Simulation summary

Crystal & Space group & Theory & Remark & Mixing energy relative to InGaSb$_2$ and InGaAs$_2$ in the P4/nmm structure [meV per atom] \\
\hline
InGaSbAs & P4/nmm & PET-OMAD-S (machine-learned potential) & doubtful: the cell and its end members may not have kept one structure & -1.965 \\